DFT results

## K2HfO3 [Pnma], partner: Au(111)
r2SCAN+rVV10 results
adhesion energy per unit area on Au(111) calculated with r2SCAN+rVV10: 0.38 J m⁻²
wetting ratio with the gold (111) surface calculated using r2SCAN with the rVV10 van der Waals correction: 0.16
interface energy with Au(111) (r2SCAN+rVV10): 1.35 J m⁻²